DFT results

r2SCAN gives a Zn atom (bonded to 4 O; 3.89 Å from the defect) at an O vacancy holding one H (charge +1; as H on metal; the missing O was bonded to 4 Zn; nearest metals Zn at 2.0 Å, Zn at 2.1 Å, Zn at 2.2 Å, Zn at 2.6 Å and Zn at 3.6 Å) in amorphous InZnO_x (In/Zn = 1/5) (remark: not checked against measurements; a learned potential made the glass; includes a lasting rearrangement of the glass; without the cell's charged background, about 0.2 eV higher per unit of positive charge; with the core hole its sign may differ) a Zn 1s XPS binding energy shift (initial-state approximation) referenced to the mean of all Zn sites in the defect-free film of 0.13 eV and an initial-state ΔBE(Zn 1s) vs. the same atom without the defect of -0.06 eV.
r2SCAN gives a Zn atom (bonded to 3 O; to 4 O without the defect; 3.90 Å from the defect) at an O vacancy holding one H (charge -1; as H on metal; the missing O was bonded to 4 Zn; nearest metals Zn at 1.8 Å, Zn at 1.8 Å, Zn at 2.2 Å, Zn at 2.7 Å and Zn at 3.3 Å) in amorphous Ga-Zn oxide (Ga:Zn = 1:5) (remark: not checked against measurements; a learned potential made the glass; metals trap two of the electrons, and in HSE06 such forms are almost never as stable as charge +1; without the cell's charged background, about 0.2 eV higher per unit of positive charge; with the core hole its sign may differ) a Zn 1s XPS binding energy shift (initial-state approximation) referenced to the mean of all Zn sites in the defect-free film of -0.01 eV and an initial-state ΔBE(Zn 1s) vs. the same atom without the defect of 0.58 eV.
r2SCAN predicts that a Zn atom (neighbours O at 1.89, 1.93 and 2.14 Å; H at 1.67 Å; nearest metal Zn at 2.80 Å; 1.67 Å from the defect) at an O vacancy holding one H (charge -1; as H on metal; the missing O was bonded to 1 In and 2 Zn; nearest metals Zn at 1.2 Å, In at 1.9 Å, Zn at 2.1 Å, Ga at 3.1 Å and Zn at 3.7 Å) in amorphous InGaZnO4 of low density (5.53 g/cm³) (remark: not checked against measurements; a learned potential made the glass; metals trap two of the electrons, and in HSE06 such forms are almost never as stable as charge +1; includes a lasting rearrangement of the glass; without the cell's charged background, about 0.2 eV higher per unit of positive charge; with the core hole its sign may differ) has a Zn 1s XPS binding energy shift (initial-state approximation) referenced to the mean of all Zn sites in the defect-free film of 0.52 eV and an initial-state ΔBE(Zn 1s) vs. the same atom without the defect of 0.53 eV.
r2SCAN gives a Zn atom (bonded to 4 O; 3.92 Å from the defect) at an O vacancy (charge +2; the missing O was bonded to 2 In and 2 Zn; nearest metals Zn at 2.1 Å, In at 2.4 Å, In at 2.5 Å, Zn at 2.5 Å and In at 3.2 Å) in amorphous In-Ga-Zn oxide (In:Ga:Zn = 3:1:2) (remark: not checked against measurements; a learned potential made the glass; without the cell's charged background, about 0.2 eV higher per unit of positive charge; with the core hole its sign may differ) a Zn 1s XPS binding energy shift (initial-state approximation) referenced to the mean of all Zn sites in the defect-free film of 0.34 eV and an initial-state ΔBE(Zn 1s) vs. the same atom without the defect of 0.15 eV.